First-principles data

[ωB97X-D3(BJ)] gas-phase reaction HN(CH3)2 + cyclo[NHSiH2NHSiH2] → CH3N(CH3)SiH2NHSiH2NH2, second reactant: a molecular model of a silazane ring of two Si; surface modeled: silicon nitride (remark: a structure keeps a stray imaginary mode): Si-N distance (reacting bond in the second reactant) = 1.73 Å, Si-N Mayer bond order (reacting bond in the second reactant) = 1.05, Hirshfeld charge on the Si at the reaction site in the second reactant = 0.42 e
[HSE06 ΔSCF] amorphous Al2O3 on amorphous In3GaZn2O8, O atom (bonded to 2 Al at 1.75 to 1.77 Å and 1 Ga at 2.17 Å; 4.9 Å from the defect's centre; 1.8 Å into the amorphous Al2O3 from the interface) at an O vacancy (charge 0; 2.8 Å into the amorphous In3GaZn2O8 from the interface) in a stack (remark: atoms' shifts narrowly missed their lab check; one small model of the interface; includes a wider rearrangement of the stack): core-level O 1s binding-energy shift (relative to the same atom without the defect) = 1.09 eV
[r2SCAN with a full core hole] amorphous InGaZnO4 quenched at 270 K/ps, O atom (neighbours Ga at 1.82 Å (which has 4 O), In at 2.02 Å (6 O), Zn at 2.06 Å (5 O)), no defects, quench #3, broadening = 1 eV, energy calibrated to expt. ZnO peak (remark: not checked against measurements; a learned potential made the glass): peak cross-section of the O K-edge absorption (1st of 4 peaks) = 0.98 Mb, peak cross-section of the O K-edge absorption (2nd of 4 peaks) = 0.81 Mb, peak cross-section of the O K-edge absorption (3rd of 4 peaks) = 0.68 Mb, peak cross-section of the O K-edge absorption (4th of 4 peaks) = 0.38 Mb
[r2SCAN+rVV10] tetragonal P4mm KNbO3(001) ferroelectric capacitor with Ag(001) electrodes under short-circuit boundary conditions, 16 cation planes thick, ending in NbO2 below and KO above, fcc Ag strained to fit the film, abrupt single-domain model, polarized toward the top interface, planes counted from the interface that the polarization points away from (remark: not checked against measurements): density of states at the Fermi level in cation plane 1 = 0.53 per eV per cation, density of states at the Fermi level in cation plane 2 = 0.0060 per eV per cation, density of states at the Fermi level in cation plane 3 = 0.33 per eV per cation, density of states at the Fermi level in cation plane 4 = 0.0028 per eV per cation, density of states at the Fermi level in cation plane 5 = 0.088 per eV per cation, density of states at the Fermi level in cation plane 6 = 0.00062 per eV per cation
[PBEsol ΔSCF on HSE06 geometries] SiO2-on-silicon system with (001) substrate orientation, Si atom (bonded to 3 O at 1.63 to 1.64 Å and 1 Si at 2.42 Å; 1.4 Å from the defect's centre; 3.9 Å into the amorphous SiO2 from the interface) at an O vacancy (charge 0; 3.1 Å into the amorphous SiO2 from the interface) in a stack (remark: atoms' shifts narrowly missed their lab check; one small model of the interface; the frozen core made Si's shifts 12% too large in test molecules): core-level Si 2p binding-energy shift (relative to the same atom without the defect) = -0.66 eV, initial-state part of the Si 2p shift (relative to the same atom without the defect) = -0.13 eV, final-state (screening) part of the Si 2p shift (relative to the same atom without the defect) = -0.53 eV
[RPBE] AlN (P63mc), ordered alloy with P on 1 of 8 N sites, wurtzite structure, neutral Al8N7P cell of symmetry P3m1, in shear on (10-10) along [-12-10], other stresses relaxed: true shear stress (at 1.4% shear strain) = 1.37 GPa, true shear stress (at 3.5% shear strain) = 3.40 GPa, true shear stress (at 7% shear strain) = 6.58 GPa, true shear stress (at 10.5% shear strain) = 9.33 GPa, true shear stress (at 14% shear strain) = 11.4 GPa, true shear stress (at 17.5% shear strain) = 12.4 GPa
[scalar-relativistic CCSD(T)] pair of neutral Ne and Na atoms in vacuum, head-on impact, CM-frame energies, lowest electronic state obtained (remark: not checked against measurements): distance of closest approach (at 1000 eV) = 0.3181 Å, distance of closest approach (at 3000 eV) = 0.1859 Å
[r2SCAN+rVV10//rev-vdW-DF2] TaSi2 (P6422), (10-10) surface, outer planes as cut: Si/Si2/Ta/Si2 at depths of 0.0/0.7/1.3/2.0 Å (remark: not checked against measurements): surface energy (at mid-range chemical potentials) = 2.56 J/m2